Computed values

compound, symmetry, case, functional, result, lab value
BaTl2Sb, P4mm, (102) surface, r²SCAN+rVV10, surface formation energy 0.6 J m⁻², -
Rb2Na16Ba, R3m, -, r²SCAN+rVV10, volume 45 Å³/atom, -
Ni2CuIn, I4/mmm, -, r2SCAN, volume 13 Å³/atom, -
Ti3Sn7O20, Cmmm, -, an optimally tuned hybrid (PBE-based), tuned short-range exact-exchange admixture 24.2 %; spread of the WF selected for tuning 0.93 Å², -
ordered Hf0.875Ti0.125O2, P-1, -, "derived from HSE06, and from the study of self-trapping (r²SCAN, with the carrier's self-interaction removed), with any spin-orbit correction", "calculated energy gap, corrected for any spin-orbit coupling, minus the depth of the self-trapped hole (STH) state measured from the VBM 3.32 eV", -
Pb2Mg(BO3)2, C2/m, -, G0W0 with spin-orbit coupling, calculated energy band gap 4.1 eV, -
K3ScV2O8 (0001), P-3m1, -, r2SCAN, ionization potential 6.3 eV, -
HfNiSn half-Heusler, -, -, r2SCAN, shear modulus of elasticity 86 GPa; Young's modulus 215 GPa, "shear modulus 65.9 GPa (half-Heusler, isotropic polycrystal, printed as c44, RUS), Young's modulus 161.1 GPa (half-Heusler, polycrystal, hot-pressed, RUS)"
Ti2NbO6, P-31m, -, r2SCAN, magnetic moment 0.1 μB/atom, -
TaPd5, C2/m, -, r2SCAN, bulk modulus B 207 GPa, -
W5CdB18, P3m1, -, r2SCAN, shear modulus of elasticity 162 GPa; Young's modulus 393 GPa, -
double perovskite Ba2CaTeO6, -, -, r2SCAN, shear modulus of elasticity 72 GPa; Young's modulus 179 GPa, -
SrSnO2, Pmmn, -, r2SCAN, clamped-ion permittivity ε_∞ computed with the r2SCAN functional 5.06, -
NiRh3Zn4, P4/mmm, "(001) surface, no spin", r2SCAN, surface formation energy 2.0 J m⁻², -
Mg4ZrTi5O16, P1, -, HSE06, calculated minimum direct band gap 4.73 eV, -
OsGa3, P42/mnm, -, r²SCAN+rVV10, shear modulus of elasticity 80 GPa; Young's modulus 201 GPa, -